First-principles data

4H-SiC (space group P63mc), Ru on Si's site, 4H polytype, charge +1, spin 1/2, on the hexagonal site of Si, about C1 symmetry, nucleus: Si with 4 C at 1.87 to 1.92 Å, 3.1 Å from the atom with the most spin / PBEsol on HSE06 geometries (remark: sensitive to the k-mesh; the isotropic part lacks core polarization) / ²⁹Si a_iso -29.5 MHz / ²⁹Si anisotropic HFCC A_aniso (A∥ = A_iso + 2A_aniso) -3.63 MHz
diamond cubic silicon, Au_Si-Fe_i associate, charge -1, spin 2, about Cs symmetry, nucleus: Si with 3 Si at 2.34 to 2.39 Å, 1 Au at 2.44 Å and 1 Fe at 2.63 Å, 2.63 Å from the atom with the most spin, mean of 2 alike / DFT-HSE06 (remark: the ground state is unsure; the isotropic part lacks core polarization) / ²⁹Si a_iso -22.6 MHz / ²⁹Si anisotropic HFCC A_aniso (A∥ = A_iso + 2A_aniso) -4.31 MHz